Relaxed structures from a DFT study of Ge on Al's site in ScAl7N8 (Cm)

They can include metastable forms and reference structures, such as a clean host or a free molecule. Learned potentials proposed many of the starting structures, and made any amorphous part.

A periodic cell (Al27GeN32Sc4, charge -1), relaxed in r2SCAN with forces of up to 0.12 eV/Å left:
64
Lattice="-5.0116 6.3218 5.4805 5.0116 6.3218 -5.4805 -5.0257 6.3218 -5.484" pbc="T T T"
Al 0.033 11.027 -8.166
N -0.647 9.459 -7.4
Al -2.527 9.483 -7.327
Al -2.458 12.642 -7.315
N -0.546 12.643 -7.303
Al -2.526 15.802 -7.326
Sc -0.018 9.405 -5.465
Al -4.971 9.494 -5.467
N -3.047 9.5 -5.481
N 2.067 9.45 -5.466
Sc -5.027 12.643 -5.46
N -2.954 12.642 -5.485
Al -4.973 15.79 -5.47
N -3.05 15.782 -5.482
N 2.656 6.324 -5.445
Al -2.592 7.879 -4.527
Al 2.67 7.925 -4.519
N -5.619 10.956 -4.529
Al -2.468 11.073 -4.545
N -0.589 11.128 -4.536
Al -2.469 14.212 -4.545
N -5.62 14.329 -4.53
N -0.738 7.841 -4.403
N -5.488 8.063 -4.437
N -5.49 17.222 -4.44
Al -5.023 11.055 -2.765
Al 0.031 11.06 -2.775
Al -5.023 14.232 -2.766
N -3.094 4.722 -2.667
Al 0.009 4.754 -2.709
N 1.932 4.757 -2.74
Al -4.975 7.936 -2.685
N -3.09 7.918 -2.669
Al 0.011 7.884 -2.712
N 1.933 7.884 -2.739
N -3.091 11.064 -2.724
N -3.091 14.221 -2.724
N -5.73 12.644 -2.065
N -0.552 12.642 -2.047
N -0.621 6.32 -1.907
N -5.657 9.505 -1.919
Al -7.571 12.642 -1.868
Al -2.447 3.141 -1.811
N -0.533 3.144 -1.815
Al -2.508 6.32 -1.82
Al -2.446 9.5 -1.812
N -0.532 9.495 -1.82
Al -2.43 12.642 -1.835
Al -4.994 6.321 0.022
N -3.042 6.321 0.028
N -2.943 9.514 0.014
Sc -5.029 9.559 0.017
N -8.034 12.641 -0.024
Ge -5.024 12.63 -0.01
Sc -0.157 12.644 -0.01
Al -2.47 4.714 0.937
N -5.6 7.834 0.945
Al -2.471 7.927 0.938
Al -2.344 11.042 0.96
Al -7.61 11.08 0.955
N -5.761 11.109 1.087
N -3.102 4.712 2.728
Al -4.982 7.903 2.706
N -3.103 7.929 2.729

A periodic cell (Al27GeN32Sc4, charge -3), relaxed in r2SCAN with forces of up to 0.26 eV/Å left:
64
Lattice="-5.0116 6.3218 5.4805 5.0116 6.3218 -5.4805 -5.0257 6.3218 -5.484" pbc="T T T"
Al -0.002 11.052 -8.153
N -0.688 9.497 -7.427
Al -2.538 9.477 -7.321
Al -2.459 12.648 -7.304
N -0.56 12.657 -7.289
Al -2.532 15.809 -7.332
N 2.638 6.344 -5.464
Sc 0.033 9.266 -5.521
N -3.023 9.469 -5.459
N 2.123 9.472 -5.467
N -2.932 12.644 -5.476
Al -4.992 15.808 -5.472
N -3.093 15.784 -5.521
Al -4.941 9.453 -5.424
Sc -5.01 12.665 -5.366
Al -2.426 11.057 -4.559
N -0.558 11.093 -4.569
Al -2.396 14.262 -4.593
Al -2.537 7.833 -4.513
Al 2.677 7.944 -4.526
N -5.588 10.917 -4.539
N -5.604 14.38 -4.503
N -0.716 7.774 -4.356
N -5.478 8.026 -4.402
N -5.49 17.264 -4.446
Al -5.018 11.034 -2.767
Al 0.025 11.04 -2.811
N -3.009 14.274 -2.796
N 1.929 4.767 -2.728
Al 0.015 7.854 -2.697
N 1.937 7.881 -2.741
N -3.073 11.069 -2.736
Al -4.97 14.25 -2.692
Al 0.006 4.722 -2.625
N -3.161 4.752 -2.602
Al -4.975 7.937 -2.646
N -3.085 7.915 -2.65
N -5.789 12.63 -2.312
N -0.549 12.635 -2.083
N -5.677 9.505 -1.928
Al -7.567 12.63 -1.891
Al -2.421 12.687 -1.877
Al -2.397 3.174 -1.828
Al -2.491 6.319 -1.789
N -0.598 6.314 -1.825
Al -2.437 9.504 -1.803
N -0.535 9.493 -1.827
N -0.488 3.088 -1.721
Ge -4.787 12.847 -0.368
Al -4.969 6.315 0.025
N -2.897 9.528 0.022
Sc -5.012 9.767 0.031
N -8.026 12.614 -0.031
Sc -0.15 12.657 -0.037
N -3.011 6.329 0.054
Al -2.442 4.714 0.941
N -5.534 7.853 0.883
Al -2.454 7.95 0.959
Al -7.634 11.048 0.997
Al -2.362 11.066 0.954
N -5.93 10.765 1.384
N -3.118 4.701 2.716
Al -4.99 7.921 2.668
N -3.118 7.932 2.736

A periodic cell (Al27GeN32Sc4, atomic moments summing to 0.7 μB), relaxed in r2SCAN with forces of up to 0.21 eV/Å left:
64
Lattice="-5.0116 6.3218 5.4805 5.0116 6.3218 -5.4805 -5.0257 6.3218 -5.484" pbc="T T T"
Al 0.031 11.033 -8.196
N -0.643 9.469 -7.413
Al -2.526 9.479 -7.335
Al -2.454 12.64 -7.323
N -0.541 12.639 -7.317
Al -2.526 15.803 -7.336
N 2.349 6.309 -5.462
Ge 0.023 6.359 -5.492
Sc -0.017 9.45 -5.481
Al -4.987 9.492 -5.48
N -3.051 9.494 -5.487
N 2.062 9.467 -5.487
N -2.956 12.642 -5.497
Al -4.977 15.791 -5.47
N -3.037 15.795 -5.483
Al -2.473 11.074 -4.555
Al -2.471 14.208 -4.554
Al -2.571 7.887 -4.541
Al 2.616 7.938 -4.526
N -5.547 8.033 -4.477
N -5.618 10.964 -4.523
N -0.592 11.142 -4.527
N -5.615 14.315 -4.52
N -5.544 17.245 -4.47
N -0.695 7.838 -4.44
Al -5.008 11.03 -2.768
Al 0.027 11.067 -2.767
Al -5.007 14.245 -2.762
N -3.082 4.724 -2.713
Al 0.02 4.762 -2.73
N 1.93 4.752 -2.74
Al -4.988 7.924 -2.716
N -3.094 7.916 -2.704
Al 0.015 7.887 -2.715
N 1.928 7.886 -2.741
N -3.093 11.054 -2.738
N -3.092 14.226 -2.738
N -0.587 12.642 -2.008
N -0.628 6.32 -1.934
N -5.656 9.488 -1.935
Al -7.551 12.64 -1.856
N -5.651 12.634 -1.947
Al -2.462 12.64 -1.877
Al -2.447 3.149 -1.833
N -0.532 3.156 -1.842
Al -2.513 6.32 -1.842
Al -2.448 9.489 -1.829
N -0.532 9.49 -1.826
Al -4.992 6.32 0.011
N -3.04 6.318 0.009
Sc -0.002 6.318 -0.001
Sc -5.03 9.507 -0.006
N -2.955 9.49 -0.004
N -8.039 12.646 -0.024
Sc -0.126 12.637 -0.013
Al -2.471 4.722 0.929
Al -2.47 7.914 0.929
Al -7.559 11.088 0.931
N -5.603 7.82 0.954
Al -2.392 11.012 0.959
N -5.665 11.166 1.001
N -3.093 4.731 2.73
Al -4.982 7.894 2.712
N -3.09 7.906 2.731

A periodic cell (Al27GeN32Sc4, charge -4, atomic moments summing to 0.6 μB), relaxed in r2SCAN with forces of up to 0.29 eV/Å left:
64
Lattice="-5.0116 6.3218 5.4805 5.0116 6.3218 -5.4805 -5.0257 6.3218 -5.484" pbc="T T T"
Al 0.006 11.051 -8.141
N -0.696 9.49 -7.444
Al -2.543 9.468 -7.333
Al -2.478 12.642 -7.281
N -0.576 12.643 -7.282
Al -2.543 15.816 -7.333
Sc -0.011 9.177 -5.499
Al -4.957 9.418 -5.461
N 2.085 9.427 -5.46
N -3.053 9.457 -5.502
N -2.966 12.641 -5.463
N -3.053 15.827 -5.503
Al -4.957 15.867 -5.462
N 2.568 6.321 -5.425
Sc -5.061 12.643 -5.251
N -5.612 10.83 -4.559
Al -2.411 11.025 -4.603
N -0.543 11.094 -4.616
Al -2.41 14.258 -4.604
N -5.611 14.455 -4.557
Al -2.554 7.859 -4.492
Al 2.648 7.912 -4.501
N -5.496 7.99 -4.426
N -5.495 17.294 -4.427
N -0.81 8.023 -4.162
Al -4.988 11.011 -2.765
N -3.032 10.988 -2.821
Al -0.02 11.047 -2.828
Al -4.988 14.273 -2.762
N -3.03 14.297 -2.823
N 1.926 4.764 -2.708
Al -5.004 7.914 -2.66
N 1.927 7.877 -2.707
N -5.86 12.642 -2.652
Al 0.008 4.747 -2.605
N -3.134 4.751 -2.616
N -3.132 7.89 -2.619
Al 0.008 7.891 -2.608
N -0.632 12.642 -2.102
N -5.707 9.474 -1.963
Al -7.556 12.642 -1.936
Al -2.54 12.642 -1.88
N -0.527 3.09 -1.759
Al -2.429 3.156 -1.816
Al -2.479 6.321 -1.776
N -0.588 6.32 -1.757
Al -2.429 9.485 -1.815
N -0.527 9.547 -1.761
Ge -4.797 12.643 -0.704
N -8.031 12.642 -0.052
Sc -0.181 12.642 -0.069
Al -4.968 6.321 0.02
N -2.925 9.537 0.02
Sc -5.022 9.786 -0.017
N -3.009 6.32 0.063
N -5.553 7.869 0.864
Al -2.456 4.682 0.952
Al -2.455 7.958 0.951
Al -7.57 11.103 0.99
Al -2.364 11.052 0.979
N -5.829 10.925 1.327
N -3.155 4.698 2.72
Al -5.03 7.914 2.652
N -3.154 7.943 2.72
